Calculated properties

[GFN1-xTB (tight binding)] Ag7Si (Fm-3m): min. optical phonon freq. at Γ (imag. as negative) = -36.70 1/cm
[GGA-PBEsol] WH (P6_3/mmc), -3% biaxial strain in the (0001) plane: min. optical phonon freq. at Γ (imag. as negative) = 149.8 1/cm
[HSE] Rb4ClBr3 (Pm-3m), -1.2% uniaxial strain along [110]: min. optical phonon freq. at Γ (imag. as negative) = 33.42 1/cm
[GGA-PBEsol] MgSe (R3m): min. optical phonon freq. at Γ (imag. as negative) = 40.70 1/cm, mean electronic dielectric constant ε_∞ = 4.758, long-wavelength refractive index n_∞ averaged over polarisation directions = 2.181, double refraction (n_e − n_o) = 0.014 [lab value: MgSe (phase not stated): refractive index 2.42 (at 589 nm); MgSe (rock-salt, Fm-3m): electronic permittivity 5.95]
[SevenNet-0 (machine-learned potential)] Sr3Ga2Se6 (I4/mmm): min. optical phonon freq. at Γ (imag. as negative) = 19.73 1/cm
[PET-MAD-S 1.6 (machine-learned potential)] NbLa2KO6 (C2/m), -1% biaxial strain in the (001) plane: min. optical phonon freq. at Γ (imag. as negative) = 95.04 1/cm
[r²SCAN+rVV10] GaSb3STe5 (R3m): min. optical phonon freq. at Γ (imag. as negative) = 12.66 1/cm
[GFN1-xTB (tight binding)] In7As5Sb2 (I-4m2): min. optical phonon freq. at Γ (imag. as negative) = -31.00 1/cm